DFT results

| Compound | Space group | Method | Average distance from the Cl site to its 5 nearest neighbors [Å] |
|---|---|---|---|
| monoclinic Sr2ZnO2Cl2 | C2/m, no. 12 | DFT-r2SCAN | 3.136 |